We ran r²SCAN on Ti3AsN (Cmcm) and found that its mass per unit volume is 5.83 g/cm^3, its energy above the lowest-energy combination of other phases is -34 meV/atom, its E_coh is 5.74 eV/atom and its electronic density of states at the Fermi level N(E_F) is 0.44 per eV per atom.
When B2 MnZn (Pm-3m) is calculated with r²SCAN, the mass per unit volume is 7.07 g/cm^3, the energy above the lowest-energy combination of other phases is -10 meV/atom, the E_coh is 2.46 eV/atom and the electronic density of states at the Fermi level N(E_F) is 0.37 per eV per atom.
When TlSr2IrO6 (P-1) is calculated with r²SCAN, the mass per unit volume is 8.02 g/cm^3, the energy above the lowest-energy combination of other phases is 43 meV/atom and the E_coh is 4.77 eV/atom.
When Mn2CuB2 (P4/mbm) is calculated with r²SCAN, the mass per unit volume is 6.92 g/cm^3, the E_coh is 4.76 eV/atom and the electronic density of states at the Fermi level N(E_F) is 0.402 per eV per atom.
When Ca2AuSi2 (Immm) is calculated with r²SCAN, the mass per unit volume is 5.18 g/cm^3, the energy above the lowest-energy combination of other phases is 127 meV/atom, the E_coh is 3.96 eV/atom and the electronic density of states at the Fermi level N(E_F) is 0.38 per eV per atom.
We ran r2SCAN+U on FeP4O11 (P-1) and found that its mass per unit volume is 2.90 g/cm^3 and its energy above the lowest-energy combination of other phases is -5 meV/atom.
We ran HSE06 on In2SnSe (I-42d) and found that its mass per unit volume is 5.36 g/cm^3 and its energy above the lowest-energy combination of other phases is 49 meV/atom.
We ran r²SCAN on Li2O (dilithium oxide) (Pnma) and found that its mass per unit volume is 2.19 g/cm^3, its energy above the lowest-energy combination of other phases is 89 meV/atom and its E_coh is 3.89 eV/atom. Experiment gives Li2O (CaF2 type, Fm-3m) a density of 2.013 g/cm³. Experiment gives Li2O (Fm-3m) a cohesive energy of 1168 kJ/mol (atomization energy of the solid, per formula unit).